{"compound": "Si₃GeSn₂", "space_group": "P3m1, no. 156", "method": "PBEsol", "cell length a [Å]": 4.136, "unit-cell parameter c [Å]": 10.12}
{"compound": "LuCoMnSi2", "space_group": "I-4m2", "method": "PBE", "cell length a [Å]": 3.862, "unit-cell parameter c [Å]": 9.895}